Simulation summary

MgAl2GeN4 (Pmn21); DFT-HSE06; mean atomic volume 11.0 Å³/atom